DFT results

MgTl₂SiTe₄ in #121, uniaxial strain ∥ [100]: +1.5% / HSE06 hybrid DFT / length of lattice vector c 7.009 Å / mass density 6.187 g cm⁻³ / mean NN distance 2.811 Å / shortest Mg–X distance (X in the first shell) 2.817 Å / maximum first-shell bond length around magnesium 2.817 Å / average transverse strain -0.395 %
Sr2RhGa in R3m / r2SCAN meta-GGA (remark: doubtful: two programs disagree under PBEsol) / length of lattice vector c 24.78 Å
La5YAu4Li2 in I4mm / r2SCAN meta-GGA (remark: doubtful: two programs disagree under PBEsol) / length of lattice vector c 22.52 Å
O in P42/mnm, at 3 GPa / HSE06+D3 / length of lattice vector c 3.258 Å / mass density 1.865 g cm⁻³; vs observed: O2 (solid, Pm-3n) at ambient pressure: density 1370 kg/m³, or 1.37 g/cm³ (54.36 K, at the triple point)
alpha-cristobalite SiO2 in P41212, -1% biaxial strain in the (100) plane / HSE06 hybrid DFT / length of lattice vector c 7.028 Å / mass density 2.230 g cm⁻³ / mean NN distance 1.609 Å / shortest Si–X distance (X in the first shell) 1.609 Å / maximum first-shell bond length around silicon 1.610 Å; vs observed: unstrained SiO2 (cristobalite, P41212): density 2.3 g/cm³ (listed as specific gravity); unstrained SiO2 (α-cristobalite, P41212): a = 4.97, c = 6.93 Å (298 K)
Rh2PdZn3 in P4/mmm, -0.5% biaxial strain in the (100) plane / r2SCAN meta-GGA / length of lattice vector c 8.932 Å / mass density 10.48 g cm⁻³ / mean NN distance 2.579 Å / shortest Pd–X distance (X in the first shell) 2.627 Å / maximum first-shell bond length around palladium 2.627 Å / perpendicular strain ε_⊥ along the (100) normal 0.631 %
TaPt8 in I4/mmm, -1.6% uniaxial strain along [100] / r2SCAN meta-GGA / length of lattice vector c 3.962 Å / mass density 20.95 g cm⁻³ / mean NN distance 2.723 Å / shortest Pt–X distance (X in the first shell) 2.695 Å / maximum first-shell bond length around platinum 2.887 Å / average transverse strain 0.566 %
Au₂AgZn in #123, at 6 GPa / r2SCAN meta-GGA (remark: doubtful: two programs disagree under PBEsol) / length of lattice vector c 7.171 Å